Computed values

| Formula | Symmetry | System | Method | Result |
|---|---|---|---|---|
| S1 Se1 W1 | P-6m2 | V_S^{×} defect, S-rich limit | r2SCAN+rVV10 | formation energy without structural relaxation 3.75 eV; net magnetic moment change Δμ 0.0 μ_B |
| S1 Se1 Si1 | C2/m | P_Si defect, at the chemical potential limit most favorable to the defect | r2SCAN+rVV10 with HSE06 band edges | formation energy at the VBM for charge state +1 -0.36 eV; formation energy at the VBM for charge state 0 1.16 eV; formation energy at the VBM for charge state -1 3.15 eV |
| Ag2SiO3 | P212121 | (011) surface, ending in Ag over half a plane of Ag and O, from the bulk band edges | HSE06 hybrid DFT | E_vac − E_CBM 3.25 eV |
| Ag2 Mg1 Si1 Te4 | I-42m | P_Si defect | r2SCAN+rVV10 with HSE06 band edges | (+/0) defect level above the top of the valence band 0.49 eV; (+/0) defect level below the bottom of the conduction band 0.93 eV; (0/-) defect level above the top of the valence band 0.95 eV; (0/-) defect level below the bottom of the conduction band 0.48 eV |
| Ba4 Hf3 O12 Ti1 (100) | Amm2 | outermost layer TiO2, subsurface BaO, from the bulk band edges | r2SCAN meta-GGA | E_vac − E_CBM 3.10 eV |
| Co(C2H8N2)(C2O4) | P-1 | - | HSE06 hybrid DFT | calculated band gap of the monolayer 4.23 eV |
| Nb11 Ta1 (001) | Immm | outermost layer 4 Nb, subsurface TaNb3 | r2SCAN meta-GGA | workfunction 3.55 eV |
| Cu3 O4 P1 (10-12) | P-3m1 | outermost layer 2 Cu (out of Cu2O2), subsurface O, 2 O (out of Cu2O2) and Cu | r2SCAN meta-GGA | workfunction 5.04 eV |